trigonal La2O3 (01-11)/tetragonal Cu2ZnGeS4 (001) junction; r2SCAN+rVV10 with HSE06 band edges; valence offset (film less substrate) -1.93 eV; conduction offset (film less substrate) 1.69 eV
Fm-3m Cu(100) on C2/c CaAl4O7(100); r2SCAN+rVV10; shortest distance across 2.01 Å; interface dipole 1.44 eV
hexagonal MoS2 (0001)/orthorhombic SrZnO2 (100) interface; r2SCAN+rVV10; work of separation 0.406 J/m²; shortest distance across 2.46 Å; interface dipole 0.702 eV
I4/mmm In(101) on R-3m Sr3V2O8(0001); r2SCAN+rVV10; shortest distance across 2.46 Å; interface dipole 2.12 eV
I4/mcm AgAuF4(100) on I41/amd TiO2(112); r2SCAN+rVV10 with HSE06 band edges; valence offset (film less substrate) -0.0845 eV; conduction offset (film less substrate) -1.38 eV
tetragonal PbTiO3 (210)/cubic Si (100) interface, fit 2; r2SCAN+rVV10; shortest distance across 1.66 Å; interface dipole -0.762 eV
fergusonite GdNbO4 (010)/tetragonal HfO2 (100) interface; r2SCAN+rVV10; work of separation 1.61 J/m²; shortest distance across 2.16 Å; interface dipole 0.325 eV
δ-Ni2Si (100)/SiO2 (110) (I-42d) interface; r2SCAN+rVV10 with HSE06 band edges (remark: this method failed a lab check: a barrier's change between two metals on one substrate); electron barrier 3.68 eV; hole barrier 4.15 eV
cubic ZrIr3 (110)/orthorhombic perovskite NaMgF3 (001) interface; r2SCAN+rVV10 (remark: this method failed a lab check: work of separation); work of separation 1.32 J/m²
ZrCuSi2 in P4/nmm, (113) surface; DFT-r2SCAN; work function 4.1 eV
I-42m Zr3GeO8(101) on P63mc ZnO(11-20), fit 2; r2SCAN+rVV10 with HSE06 band edges; valence offset (film less substrate) -0.789 eV; conduction offset (film less substrate) 2.41 eV
β-Ga2O3/β-(Al0.375Ga0.625)2O3 interface on a (−201) β-Ga2O3 substrate; a dielectric-dependent hybrid with spin–orbit coupling; electron barrier from the first layer into the second 0.594 eV; calculated first layer's gap 5.05 eV; calculated second layer's gap 5.73 eV
I-42d AgAlSe2(103) on R3m MoS2(0001); r2SCAN+rVV10; work of separation 0.255 J/m²; shortest distance across 2.65 Å; interface dipole 0.331 eV
BaY2F8 in C2/m; DFT-r2SCAN; shear modulus 38 GPa; Young's modulus 99 GPa
Y6C3Se2 in C2/m; DFT-r2SCAN; volume 21 Å³/atom
pyrochlore Bi2Ru2O7 (110)/SiC (110) (F-43m) interface; r2SCAN+rVV10 (remark: this method failed a lab check: work of separation); work of separation 2.65 J/m²
Y3ScO6 in R-3; DFT-r2SCAN; density 4.80 g/cm³; energy above competing phases -5 meV/atom; cohesive energy 7.22 eV/atom
orthorhombic Sr3P4 (010)/rhombohedral Ba3W2O9 (11-23) interface; r2SCAN+rVV10; work of separation 0.872 J/m²; shortest distance across 2.51 Å; interface dipole 0.222 eV
I-42m Cu2ZnGeS4(001) on P43212 ZnP2(001); r2SCAN+rVV10; work of separation 0.994 J/m²; shortest distance across 2.18 Å; interface dipole -0.00211 eV
trigonal CaI2 (0001)/rhombohedral AgInO2 (01-12) junction; r2SCAN+rVV10 with HSE06 band edges; valence offset (film less substrate) -0.892 eV; conduction offset (film less substrate) 1.77 eV
GaSe on MoTeS; r2SCAN+rVV10; binding energy 14.9 meV/Å²; spacing 3.37 Å; interface dipole -0.105 eV
GaAs/In0.25Al0.0625Ga0.6875As interface on a (001) In0.25Al0.0625Ga0.6875As substrate; HSE06 with spin–orbit coupling; electron barrier from the first layer into the second -0.131 eV; hole barrier from the first layer into the second 0.0971 eV; calculated first layer's gap 1.02 eV; calculated second layer's gap 0.991 eV
Al0.4375Ga0.5625As0.0625Sb0.9375/GaSb on GaSb(001); HSE06 with spin–orbit coupling; electron barrier from the first layer into the second -0.295 eV; hole barrier from the first layer into the second -0.225 eV; calculated first layer's gap 1.11 eV; calculated second layer's gap 0.589 eV
tetragonal Si3Ge (112) [diamond structure (110)]/cubic GaN (110) interface; r2SCAN+rVV10; work of separation 2.64 J/m²; shortest distance across 1.78 Å; interface dipole 0.716 eV
Sb2Te3/GaSe bilayer; r2SCAN+rVV10 with HSE06 band edges; electron barrier from the lower sheet into the upper -1.08 eV
δ-NbN (100)/cubic GaSb (100) interface; r2SCAN+rVV10 with HSE06 band edges (remark: this method failed a lab check: a barrier's change between two metals on one substrate); electron barrier 0.709 eV; hole barrier -0.0944 eV
tetragonal AgInS2 (101)/cubic InP (110) junction; r2SCAN+rVV10 with HSE06 band edges; valence offset (film less substrate) -0.250 eV; conduction offset (film less substrate) -0.179 eV
SnS/MoSi2N4 bilayer; HSE06 with r2SCAN's spin-orbit shift; calculated lower sheet's gap 2.40 eV; calculated upper sheet's gap 2.13 eV
tetragonal ZrS (001)/trigonal CaSb2O6 (10-12) interface; r2SCAN+rVV10 with HSE06 band edges (remark: this method failed a lab check: a barrier's change between two metals on one substrate); electron barrier 0.0786 eV; hole barrier 4.73 eV
In0.5625Ga0.4375As0.6875Sb0.3125/In0.25Al0.5Ga0.25As0.1875Sb0.8125 on In0.6875Ga0.3125As(001); HSE06 with spin–orbit coupling; electron barrier from the first layer into the second 0.947 eV; hole barrier from the first layer into the second -0.123 eV; calculated first layer's gap 0.307 eV; calculated second layer's gap 1.13 eV
δ-NbN (100)/trigonal Hf2N2S (0001) interface; r2SCAN+rVV10 with HSE06 band edges (remark: this method failed a lab check: a barrier's change between two metals on one substrate); electron barrier 0.00648 eV; hole barrier 1.74 eV
β-BaCu4S3 (010)/trigonal BaSb2O6 (10-11) junction; r2SCAN+rVV10 with HSE06 band edges; valence offset (film less substrate) 3.26 eV; conduction offset (film less substrate) -0.734 eV